[DFT (PBEsol)] Au₃BiInSn₃ in Pmmm: volume = 24 Å³ per atom
[PET-OMat-S (machine-learned potential)] La₅PSb₄ in I4/mmm: volume = 34 Å³ per atom